r2SCAN ΔSCF gives an In atom (neighbours O at 2.12, 2.14, 2.15, 2.17 and 2.24 Å; H at 2.07 Å; nearest metal In at 3.18 Å; 2.07 Å from the defect) at an O vacancy holding two H (charge +2; as one H on metal and a hydroxyl; the missing O was bonded to 3 In; nearest metals In at 2.1 Å, In at 2.1 Å, In at 2.2 Å, In at 3.0 Å and In at 3.5 Å) in a-In–Ga–Zn–O with cation ratio In:Ga:Zn = 4:1:1 (remark: not checked against measurements; a learned potential made the glass; the structure isn't a minimum in HSE06; without the cell's charged background, about 0.2 eV higher per unit of positive charge) a core-level In 3d binding-energy shift (relative to its element's mean in the defect-free film) of 0.23 eV.